Calculations on AgPt2Y2 (Immm) with PBEsol yield a B0 of 119 GPa.

With PET-OMat-S (machine-learned potential), we obtain for NiCu2Pt (P4/mmm) a B0 of 180 GPa.